Compound & Space group & System & Functional & Remark & Result \\
\hline
Sc5InN6 & C2/m & - & r²SCAN & - & hole eff. mass (directional harmonic avg.) 0.391 mₑ \\
RbKH2 & R-3m & - & r²SCAN & doubtful & hole eff. mass (directional harmonic avg.) 1.117 mₑ \\
alpha-germanium selenide & Pnma & two-dimensional structure, 3 layers & GLLB-SC & doubtful & hole eff. mass (directional harmonic avg.) 0.254 mₑ \\
Ga2TeSSe & Cc & - & GGA-PBEsol & - & hole eff. mass (directional harmonic avg.) 0.310 mₑ; excess enthalpy over a mechanical mixture of Cc Ga2S2Se and Cc Ga2Te2Se 17.43 meV atom⁻¹ \\
Ba4Sc2TaNbO12 & I4/mmm & - & DFT-LDA & doubtful & hole eff. mass (directional harmonic avg.) 1.666 mₑ \\
Ga8Se5Te3 & - & two-dimensional structure & r²SCAN & - & hole eff. mass (directional harmonic avg.) 2.242 mₑ \\
Sn3S2Se4 & R3 & sheet, 1 layer & GGA-PBE & - & hole eff. mass (directional harmonic avg.) 0.756 mₑ \\
NaLi3Ge8N12 & Cm & - & GGA-PBE & - & hole eff. mass (directional harmonic avg.) 2.946 mₑ; excess enthalpy over a mechanical mixture of Cmc21 LiGe2N3 and Cmc21 NaGe2N3 10.72 meV atom⁻¹ \\
BaSrZrTiO6 & Pmmm & - & PBE+U & - & hole eff. mass (directional harmonic avg.) 1.317 mₑ \\
Pb2MoWO8 & I-4 & - & r²SCAN & - & hole eff. mass (directional harmonic avg.) 1.348 mₑ \\
Li4ZnCdCl8 & F-43m & - & GGA-PBE & doubtful & hole eff. mass (directional harmonic avg.) 1.152 mₑ \\
Ga4Al2As5P & P1 & - & r²SCAN & - & hole eff. mass (directional harmonic avg.) 0.235 mₑ; excess enthalpy over a mechanical mixture of Cc Ga2AlP3 and Cc Ga2AlAs3 3.842 meV atom⁻¹ \\
MgCdZn4O6 & P3 & - & DFT-LDA & - & hole eff. mass (directional harmonic avg.) 0.497 mₑ \\
B4N3P & Cm & - & LAK & - & hole eff. mass (directional harmonic avg.) 0.312 mₑ \\
In2Ga3AlSb6 & Cm & - & r²SCAN & doubtful: the gap is so narrow that the bands may be inverted & hole eff. mass (directional harmonic avg.) 0.068 mₑ \\
Na2LiCu3Cl6 & P31m & - & r²SCAN & doubtful & hole eff. mass (directional harmonic avg.) 1.631 mₑ \\